Calculated properties

K2CsI3 (space group P-3m1) by LDA -> enthalpy of formation -2.03 eV per atom
In3TlFr2Cl6 (space group Amm2) by TASK -> hole effective mass (harmonic mean over directions) 0.887 m_e